DFT results

beta-gallium sesquioxide, germanium-iron pair (GeGa–FeGa), charge +1, spin 5/2, on the Ga site with 4 O at a mean 1.84 Å and the Ga site with 6 O at a mean 2.00 Å, about C1 symmetry, nucleus: O with 2 Ga at 1.84 to 1.93 Å and 1 Fe at 1.95 Å, 1.95 Å from the atom with the most spin by hybrid DFT (HSE06) => isotropic ¹⁷O hyperfine coupling a -13.1 MHz, axial ¹⁷O hyperfine coupling b (A∥ = a + 2b) -2.39 MHz, quadrupole coupling eQVzz/h of ¹⁷O 4.67 MHz, field-gradient asymmetry η 0.65, net spin on the atom (in its Voronoi cell) 0.135 electrons, net s spin on the atom (in its PAW sphere) 0.008 electrons
monoclinic hafnium(IV) oxide, selenium-on-oxygen substitution (SeO), charge -1, spin 1/2, on the O site with 3 Hf at a mean 2.08 Å, about C1 symmetry, nucleus: O with 4 Hf at 2.13 to 2.27 Å, 2.13 Å from the atom with the most spin by DD-PBE0 on HSE06 geometries => isotropic ¹⁷O hyperfine coupling a 0.86 MHz, axial ¹⁷O hyperfine coupling b (A∥ = a + 2b) -6.31 MHz, quadrupole coupling eQVzz/h of ¹⁷O -0.39 MHz, net spin on the atom (in its Voronoi cell) 0.076 electrons
sapphire (aluminum(III) oxide), copper-gallium pair (Cu_i–Ga_Al), charge +2, spin 1/2, about C1 symmetry, nucleus: O with 4 Al at 1.90 to 2.10 Å and 1 Cu at 2.00 Å, 2.0 Å from the atom with the most spin by hybrid DFT (HSE06) => isotropic ¹⁷O hyperfine coupling a -16.9 MHz, axial ¹⁷O hyperfine coupling b (A∥ = a + 2b) -8.55 MHz, quadrupole coupling eQVzz/h of ¹⁷O 1.95 MHz, field-gradient asymmetry η 0.38, net spin on the atom (in its Voronoi cell) 0.040 electrons, net s spin on the atom (in its PAW sphere) 0.002 electrons
rutile GeO2 (space group P42/mnm), Pd on Ge's site, charge -1, spin 1/2, about C2h symmetry, nucleus: O with 2 Ge at 1.80 Å and 1 Pd at 2.08 Å, 2.08 Å from the atom with the most spin, mean of 2 alike by PBEsol on HSE06 geometries => isotropic ¹⁷O hyperfine coupling a -143 MHz, axial ¹⁷O hyperfine coupling b (A∥ = a + 2b) -16.5 MHz, quadrupole coupling eQVzz/h of ¹⁷O 7.59 MHz, net spin on the atom (in its Voronoi cell) 0.111 electrons